DFT results

HSE06 predicts that an As dangling bond (backed by two Ga and one In) with added OH near the interface of Al2O3 on In0.5Ga0.5As(110) (0.6 Å into In$_{0.5}$Ga$_{0.5}$As from interface 1 (top (110) face of In$_{0.5}$Ga$_{0.5}$As, in contact with Al$_{2}$O$_{3}$)) (remark: one site in one model; a lower structure may be missing; the passivant doesn't stay bonded at the defect; the defect moves or rebonds away from this site; its depth differs with its charge; this method missed its lab check) has a transition level above valence band of In0.5Ga0.5As (-1/-2) of 0.11 eV.